{"formula": "sulfur-bridged dimer HO–Si(NH)–S–Si–SH at a strain of +0.5%", "xc": "GGA-PBE", "strain and steric energy penalty [eV per dimer]": 1.35, "E_ion [eV]": 4.89}
{"formula": "−1.5%-strained H₃C–Si(O)(O)–O–Si–H dimer structure", "xc": "GGA-PBE", "strain and steric energy penalty [eV per dimer]": 0.56, "E_ion [eV]": 4.19}
{"formula": "−1%-strained NC–Si(NH)–O–Si–H dimer structure", "xc": "GGA-PBE", "strain and steric energy penalty [eV per dimer]": 1.19, "E_ion [eV]": 6.77}
{"formula": "Cl–Si(NH)–O–Si–CN dimers at +2% strain", "xc": "GGA-PBE", "strain and steric energy penalty [eV per dimer]": 0.93}
{"formula": "H–Si–S–Si(O)–OH dimers", "xc": "GGA-PBE", "strain and steric energy penalty [eV per dimer]": 0.75}
{"formula": "oxygen-bridged dimer H₃C–Si–O–Si(O)–NH₂", "xc": "GGA-PBE", "strain and steric energy penalty [eV per dimer]": 0.64, "E_ion [eV]": 3.86}
{"formula": "Si–Si(O)(O) dimer terminated by H (left) and OH (right)", "xc": "GGA-PBE", "strain and steric energy penalty [eV per dimer]": 0.50, "E_ion [eV]": 4.64}
{"formula": "surface with F–Si(O)(O)–S–Si–OH dimers at an applied strain of −0.5%", "xc": "GGA-PBE", "strain and steric energy penalty [eV per dimer]": 0.69, "E_ion [eV]": 5.19}
{"formula": "NC–Si–NH–Si–PH₂ surface dimer under −1% strain", "xc": "GGA-PBE", "strain and steric energy penalty [eV per dimer]": 0.84, "E_ion [eV]": 5.87}
{"formula": "HO–Si–O–Si–CN dimers at +0.5% strain", "xc": "GGA-PBE", "strain and steric energy penalty [eV per dimer]": 0.03, "E_ion [eV]": 6.56}
{"formula": "surface of H–Si(NH)–O–Si–Cl dimers", "xc": "GGA-PBE", "strain and steric energy penalty [eV per dimer]": 0.99, "E_ion [eV]": 5.15}
{"formula": "H2N–Si–CH2–Si–H dimers", "xc": "GGA-PBE", "strain and steric energy penalty [eV per dimer]": 0.24, "E_ion [eV]": 3.96}
{"formula": "oxygen-bridged dimer H₃C–Si(O)(O)–O–Si–SH at a strain of +1%", "xc": "GGA-PBE", "strain and steric energy penalty [eV per dimer]": 0.59}
{"formula": "H3CO–Si–Si–Cl dimers at +1% strain", "xc": "GGA-PBE", "strain and steric energy penalty [eV per dimer]": 0.12}
{"formula": "H₂N-Si-CH₂-Si-NH₂ dimer structure", "xc": "GGA-PBE", "strain and steric energy penalty [eV per dimer]": 0.60, "E_ion [eV]": 3.35}
{"formula": "H3CO–Si–Si(O)(O)–H dimers at −1% strain", "xc": "GGA-PBE", "strain and steric energy penalty [eV per dimer]": 1.09, "E_ion [eV]": 3.79}
{"formula": "F–Si(O)–O–Si(CH₂)–CH₃ dimer configuration (ε = +1%)", "xc": "GGA-PBE", "strain and steric energy penalty [eV per dimer]": 1.73, "E_ion [eV]": 4.83}
{"formula": "oxygen-bridged dimer HO–Si(NH)–O–Si–CCH at a strain of +1.5%", "xc": "GGA-PBE", "strain and steric energy penalty [eV per dimer]": 0.62}
{"formula": "H3CO–Si(O)–O–Si(O)–Br dimers at +1% strain", "xc": "GGA-PBE", "strain and steric energy penalty [eV per dimer]": 1.16}
{"formula": "H₂N–Si–O–Si–H surface dimer under +1.5% strain", "xc": "GGA-PBE", "strain and steric energy penalty [eV per dimer]": -0.04}
{"formula": "H₃C–Si–CH₂–Si–OH surface dimer under −1% strain", "xc": "GGA-PBE", "strain and steric energy penalty [eV per dimer]": 0.79, "E_ion [eV]": 3.52}
{"formula": "H2N–Si–CH2–Si(O)(O)–H dimers at −1% strain", "xc": "GGA-PBE", "strain and steric energy penalty [eV per dimer]": 0.95, "E_ion [eV]": 3.90}
{"formula": "O-bridged dimer structure H–Si(NH)–O–Si(O)–OCH₃", "xc": "GGA-PBE", "strain and steric energy penalty [eV per dimer]": 1.50, "E_ion [eV]": 4.00}
{"formula": "oxygen-bridged dimer H₃CO–Si(NH)(O)–O–Si–CCH at a strain of +2%", "xc": "GGA-PBE", "strain and steric energy penalty [eV per dimer]": 0.66}